Computed values

In2PCl (R-3m)
functional: PET-OMAD-S (machine-learned potential)
formation enthalpy: -0.33 eV atom⁻¹